DFT results

- CdMn3Te4 in P-3m1, trigonal, at 4.5 gigapascals: optB86b-vdW density of states N(E) averaged over approximately E_F ± 0.2 eV 0.472 states/eV per atom, spin polarisation in the vicinity of the Fermi level 16.11 %, maximum atom-resolved spin moment 3.797 Bohr magnetons